1. orthorhombic ScGe(001) slab (space group Pnma, #62), film thickness 8.1 Å: r²SCAN+SOC density of electronic states g(E) within roughly 0.2 eV on either side of the Fermi level 0.828 states/eV per atom
2. triclinic ordered GeS0.375Se0.625 (space group P1, #1), neutral vacant sulfur site (VS) (site 1 of 2), pure-element reservoirs, 32-atom supercell: HSE06 (remark: doubtful: it includes the strain energy of another functional's geometry) energy of formation 2.3 eV
3. TiRu3Al2, (010) film, about 13 Å thick ({110} on the underlying cubic axes): HSE03 density of electronic states g(E) within roughly 0.2 eV on either side of the Fermi level 0.541 states/eV per atom
4. alpha-Zn3V2O8, hafnium replacing vanadium (Hf(V)), 1 out of 4: PBEsol (remark: doubtful) net μ_spin per cell 0.491 μ_B, largest atomic spin magnetic moment 0.064 μ_B